Calculated properties

V3Ir4Al8 (space group Pm-3m), neutral Al interstitial, 30-atom cell
functional: PBEsol+DMFT
largest long-lived d-shell local moment in the paramagnetic state: 2.529 Bohr magnetons
largest equal-time local magnetic moment of any d shell: 2.905 Bohr magnetons

rhombohedral gallium antimonide (GaSb) (space group #166), (0001) face, film thickness 14.2 Å
functional: r2SCAN+SOC
density of electronic states g(E) within roughly 0.2 eV on either side of the Fermi level: 0.581 states/eV per atom